Q: What does r²SCAN+rVV10 give for Pd5Te4 (space group P21)?
A: The density is 8.97 g/cc, the signed distance to the hull of all other phases (positive above) is 13 meV/atom, the cohesive energy per atom is 3.95 eV/atom and the total DOS at the Fermi energy is 0.43 per eV per atom.

Task: estimate the r²SCAN+U result for Ti3SiO6 (space group P-1).
Answer: density 4.08 g/cc and signed distance to the hull of all other phases (positive above) 53 meV/atom

Task: estimate the r²SCAN+U result for Co5O8As (space group F-43m).
Answer: density 5.64 g/cc and signed distance to the hull of all other phases (positive above) 85 meV/atom

In experiments on IrO2 (tetragonal, P42/mnm), the density is 11.66 g/cm³ and the cohesive energy is 4.6736 eV per atom (0 K).
Task: estimate the DFT (r2SCAN) result for IrO2 (iridium oxide) (space group Pnma).
Answer: density 10.84 g/cc, cohesive energy per atom 5.08 eV/atom and total DOS at the Fermi energy 0.551 per eV per atom

Task: estimate the r²SCAN+rVV10 result for CuCo3TaAs4 (space group P21/m).
Answer: density 9.56 g/cc, signed distance to the hull of all other phases (positive above) 59 meV/atom, cohesive energy per atom 4.66 eV/atom and total DOS at the Fermi energy 0.35 per eV per atom

Q: What does r²SCAN+rVV10 give for NbPdS3 (space group C2/m)?
A: The density is 4.92 g/cc, the signed distance to the hull of all other phases (positive above) is 72 meV/atom, the cohesive energy per atom is 4.95 eV/atom and the total DOS at the Fermi energy is 0.38 per eV per atom.

Q: What does DFT (r2SCAN) give for In2N (space group P-4m2)?
A: The density is 7.00 g/cc, the signed distance to the hull of all other phases (positive above) is 83 meV/atom, the cohesive energy per atom is 3.18 eV/atom and the total DOS at the Fermi energy is 0.21 per eV per atom.

Task: estimate the DFT (r2SCAN) result for LiBe4In4Al5Si6N20 (space group Pc).
Answer: density 4.40 g/cc, signed distance to the hull of all other phases (positive above) 50 meV/atom and cohesive energy per atom 5.34 eV/atom

Task: estimate the DFT-PBEsol result for Ti4NbAl (space group P3m1).
Answer: density 5.31 g/cc, signed distance to the hull of all other phases (positive above) 56 meV/atom and total DOS at the Fermi energy 0.52 per eV per atom

Q: What does r²SCAN+rVV10 give for PdReP2 (space group P-3m1)?
A: The density is 10.15 g/cc, the signed distance to the hull of all other phases (positive above) is 319 meV/atom, the cohesive energy per atom is 5.03 eV/atom and the total DOS at the Fermi energy is 0.54 per eV per atom.

Task: estimate the r²SCAN+rVV10 result for MoS3 (molybdenum trisulfide) (space group Cm).
Answer: density 3.49 g/cc, signed distance to the hull of all other phases (positive above) 31 meV/atom and cohesive energy per atom 4.52 eV/atom

Task: estimate the DFT (r2SCAN) result for Mo2YN3 (space group C2/m).
Answer: density 7.23 g/cc, signed distance to the hull of all other phases (positive above) 54 meV/atom, cohesive energy per atom 5.96 eV/atom and total DOS at the Fermi energy 0.08 per eV per atom

Task: estimate the DFT (r2SCAN) result for SrNd2Cu2O6 (space group I4/mmm).
Answer: density 6.99 g/cc and signed distance to the hull of all other phases (positive above) 26 meV/atom

Q: What does DFT (r2SCAN) give for MnNaK2H6 (space group P-3m1)?
A: The density is 1.66 g/cc, the signed distance to the hull of all other phases (positive above) is 16 meV/atom and the cohesive energy per atom is 2.22 eV/atom.

Q: What does DFT (r2SCAN) give for SnZnCu6 (space group P-1)?
A: The density is 8.24 g/cc, the signed distance to the hull of all other phases (positive above) is 24 meV/atom, the cohesive energy per atom is 3.53 eV/atom and the total DOS at the Fermi energy is 0.29 per eV per atom.

Task: estimate the DFT (r2SCAN) result for Ti3S (space group Cmcm).
Answer: density 4.86 g/cc, signed distance to the hull of all other phases (positive above) -13 meV/atom, cohesive energy per atom 5.17 eV/atom and total DOS at the Fermi energy 0.64 per eV per atom

Task: estimate the DFT (r2SCAN) result for ScAlSiO5 (space group C2/c).
Answer: density 3.41 g/cc, signed distance to the hull of all other phases (positive above) 49 meV/atom and cohesive energy per atom 6.66 eV/atom

Task: estimate the r²SCAN+rVV10 result for AgCu2P2 (space group P-1).
Answer: density 6.43 g/cc, signed distance to the hull of all other phases (positive above) 75 meV/atom, cohesive energy per atom 3.74 eV/atom and total DOS at the Fermi energy 0.19 per eV per atom

Task: estimate the r²SCAN+rVV10 result for Ga2BiO5 (space group P21/c).
Answer: density 7.93 g/cc, signed distance to the hull of all other phases (positive above) 46 meV/atom and cohesive energy per atom 4.59 eV/atom

Q: What does DFT (r2SCAN) give for SnAg6F12 (space group R-3)?
A: The density is 5.74 g/cc, the signed distance to the hull of all other phases (positive above) is 5 meV/atom, the cohesive energy per atom is 3.25 eV/atom and the total DOS at the Fermi energy is 0.44 per eV per atom.

Q: What does DFT (r2SCAN) give for La2Sr3As4 (space group Pnma)?
A: The density is 4.83 g/cc, the signed distance to the hull of all other phases (positive above) is 98 meV/atom and the cohesive energy per atom is 4.22 eV/atom.

Q: What does DFT (r2SCAN) give for Ru16TaSi15 (space group Fm-3m)?
A: The density is 9.13 g/cc, the cohesive energy per atom is 6.21 eV/atom and the total DOS at the Fermi energy is 0.138 per eV per atom.

Task: estimate the DFT (r2SCAN) result for FePd3Ga4 (space group R3).
Answer: density 9.38 g/cc, signed distance to the hull of all other phases (positive above) 71 meV/atom, cohesive energy per atom 3.99 eV/atom and total DOS at the Fermi energy 0.39 per eV per atom

Task: estimate the r²SCAN+rVV10 result for FeCuSi2N4 (space group Pc).
Answer: density 4.75 g/cc, signed distance to the hull of all other phases (positive above) 93 meV/atom and cohesive energy per atom 5.47 eV/atom

Task: estimate the DFT (r2SCAN) result for CmFe3Si2 (space group P6/mmm).
Answer: density 8.92 g/cc, signed distance to the hull of all other phases (positive above) 79 meV/atom, cohesive energy per atom 4.88 eV/atom and total DOS at the Fermi energy 0.28 per eV per atom

Q: What does r²SCAN+rVV10 give for Ni3WP4 (space group C2/m)?
A: The density is 7.91 g/cc, the signed distance to the hull of all other phases (positive above) is 122 meV/atom, the cohesive energy per atom is 5.05 eV/atom and the total DOS at the Fermi energy is 0.38 per eV per atom.

Q: What does r²SCAN+rVV10 give for Zn3Sb2As4 (space group P21/c)?
A: The density is 5.37 g/cc, the signed distance to the hull of all other phases (positive above) is 0 meV/atom and the cohesive energy per atom is 2.70 eV/atom.

Q: What does DFT (r2SCAN) give for InCu3O3 (space group P63/mmc)?
A: The density is 5.59 g/cc, the signed distance to the hull of all other phases (positive above) is 195 meV/atom and the cohesive energy per atom is 4.03 eV/atom.

Task: estimate the r²SCAN+rVV10 result for Pb2F3 (space group P21/m).
Answer: density 9.03 g/cc, signed distance to the hull of all other phases (positive above) 33 meV/atom, cohesive energy per atom 4.07 eV/atom and total DOS at the Fermi energy 0.04 per eV per atom

Q: What does DFT (r2SCAN) give for Ti2Pt3Ag (space group Pmm2)?
A: The density is 13.74 g/cc, the signed distance to the hull of all other phases (positive above) is 32 meV/atom, the cohesive energy per atom is 5.70 eV/atom and the total DOS at the Fermi energy is 0.51 per eV per atom.

Q: What does DFT (r2SCAN) give for Zr3SiC2 (space group P63/mmc)?
A: The density is 5.93 g/cc, the signed distance to the hull of all other phases (positive above) is 76 meV/atom, the cohesive energy per atom is 7.08 eV/atom and the total DOS at the Fermi energy is 0.28 per eV per atom.

Q: What does DFT (r2SCAN) give for BeSrI4 (space group I41/a)?
A: The density is 4.61 g/cc, the signed distance to the hull of all other phases (positive above) is 71 meV/atom and the cohesive energy per atom is 3.01 eV/atom.